[r²SCAN ΔSCF on HSE06 geometries] SiO₂/Si(001), Si atom (bonded to 1 H at 1.49 Å and 3 Si at 2.31 to 2.53 Å; 3.9 Å from the defect's centre; 0.9 Å into the Si from the interface) at a regular Si-Si bond with added H (charge -1; 0.3 Å into the amorphous SiO2 from the interface) in a stack (remark: atoms' shifts narrowly missed their lab check; one small model of the interface; the passivant doesn't stay bonded at the defect; the frozen core made Si's shifts 12% too large in test molecules): core-level Si 2p binding-energy shift (relative to the mean line inside the Si without the defect) = -1.03 eV